Computed values

Ir₅Pt₃Ni₂ (space group Cm) (Cm ordered phase, 50% dissimilar pairs) was studied in PET-OMat-S (machine-learned potential), where its energy relative to the Cm order with 52% unlike pairs equals 3.807 meV/atom.